Simulation summary

compound	case	method	remark	C_Q (e²qQ/h) of ¹⁷O [MHz]
low-density a-InGaZnO4 (ρ = 4.75 g/cm³)	O atom (bonded to 1 In, 1 Ga and 1 Zn; 3.61 Å from the defect) at interstitial H (charge -1; as a hydroxyl; nearest metals Ga at 2.4 Å, Zn at 2.5 Å, In at 2.5 Å, Zn at 3.0 Å and In at 3.0 Å)	HSE06 on r²SCAN geometries	such values missed their lab check; a learned potential made the glass; it may ionize in a larger cell; metals trap two of the electrons, and in HSE06 such forms are almost never as stable as charge +1	5.04